First-principles data

## low quartz (silicon dioxide), complex formed by Ga incorporated on the Si sublattice and S incorporated on the O sublattice, 0 charge state, S = 1/2, symmetry close to C1
PBEsol on HSE06 geometries results
integrated spin density summed over all Ga sites: -0.01 electrons
integrated spin density summed over all O sites: 0.26 electrons
integrated spin density summed over all S sites: 0.74 electrons
integrated spin density summed over all Si sites: 0.01 electrons

## InGaZnO4 (P2/m), Zn on Ga's site next to a vacancy of O, Ga and Zn ordered in rows, charge 0, spin 1/2, on the O site with 2 Ga and 2 Zn at a mean 1.99 Å, about Cs symmetry
HSE06 results
remark: this charge is never the stable one
integrated spin density summed over all Ga sites: 0.04 electrons
integrated spin density summed over all In sites: 0.02 electrons
integrated spin density summed over all O sites: 0.37 electrons
integrated spin density summed over all Zn sites: 0.57 electrons

## beta-Ga2O3 (C2/m), Zn on Ga's site next to interstitial Li, charge +1, spin 1/2, on the Ga site with 4 O at a mean 1.84 Å, about C1 symmetry
DD-PBE0 on HSE06 geometries results
integrated spin density summed over all Ga sites: -0.02 electrons
integrated spin density summed over all Li sites: 0.00 electrons
integrated spin density summed over all O sites: 1.02 electrons
integrated spin density summed over all Zn sites: 0.00 electrons

## monoclinic zirconium oxide, complex formed by Ga incorporated on the Zr sublattice and Ga incorporated on the Zr sublattice, -1 charge state, S = 1/2, symmetry close to C1
r2SCAN on HSE06 geometries results
remark: this charge is never the stable one
integrated spin density summed over all Ga sites: -0.01 electrons
integrated spin density summed over all O sites: 1.03 electrons
integrated spin density summed over all Zr sites: -0.01 electrons